Calculated properties

[HSE06] monoclinic hafnium oxide, Pd substituting for Hf (Pd_Hf), charge -3, spin 1/2, about C1 symmetry, nucleus: O with 4 Hf at 2.08 to 2.32 Å, 4.56 Å from the atom with the most spin: isotropic ¹⁷O hyperfine coupling a = -3.56 MHz, axial ¹⁷O hyperfine coupling b (A∥ = a + 2b) = -0.82 MHz, quadrupole coupling eQVzz/h of ¹⁷O = -0.76 MHz, field-gradient asymmetry η = 0.40, net spin on the atom (in its Voronoi cell) = 0.005 electrons, net p spin on the atom (in its PAW sphere) = 0.003 electrons